Calculated properties

compound; symmetry; case; theory; result
bixbyite Dy2O3; -; Au-for-Dy substitution, at the 24d position, 6 × O at ⟨d⟩ = 2.28 Å; r2SCAN meta-GGA; "shortest Au–O bond length, q = +1 2.03 Å; Au off-site displacement, q = +1 0.11 Å; shortest Au–O bond length, q = -2 2.03 Å; Au off-site displacement, q = -2 1.19 Å; shortest Au–O bond length, q = -4 2.48 Å; Au off-site displacement, q = -4 1.29 Å"
tetragonal PbTiO3; P4mm; Au on Pb's site; HSE06 hybrid DFT; "shortest Au–O bond length, q = +1 1.96 Å; Au off-site displacement, q = +1 1.33 Å; shortest Au–O bond length, q = -1 2.62 Å; Au off-site displacement, q = -1 0.09 Å"
alpha-MoO3; Pnma; Au on Mo's site; DD-RSH-CAM; "shortest Au–O bond length, q = -4 2.02 Å; Au off-site displacement, q = -4 0.09 Å; shortest Au–O bond length, q = -5 2.02 Å; Au off-site displacement, q = -5 0.97 Å"